Calculations on the reaction B-O + HF → B-F + H-O of one molecule with one B-O bond in B/P co-doped amorphous silica (3 B and 2 P per 14 Si, Si28B6P4O75 supercell) (at one 1.35 Å bond picked as typical, with the attacked B bonded to 3 O, and the leaving O to 1 B and 1 Si at an angle of 142° to the bond, before the molecule comes) with r2SCAN+rVV10 (remark: the glass is a bond-switching model) yield a QTAIM charge of the attacked B center of 2.43 e and a QTAIM charge of the leaving O atom of -1.62 e.
With r2SCAN+rVV10, we obtain for the reaction B-C + H2O → B-OH + H-C of one molecule with one B-C bond in amorphous SiBCN with 8 at.% H (Si28B24N54C8H10 model) (at one 1.59 Å bond picked for a low transition state, with the attacked B bonded to 2 N and 1 C, and the leaving C to 3 B and 1 Si at angles of 99°, 116° and 126° to the bond, before the molecule comes) (remark: the glass is a bond-switching model) a QTAIM charge of the attacked B center of 2.14 e and a QTAIM charge of the leaving C atom of -2.58 e.